Computed values

HgPdCs2I6 in #139 by PBE => elastic constant C11 12.75 GPa, elastic constant C12 8.45 GPa, elastic constant C13 3.14 GPa, elastic constant C33 24.54 GPa, elastic constant C44 -0.62 GPa, highest zone-centre vibration of the computed cell 190.3 cm⁻¹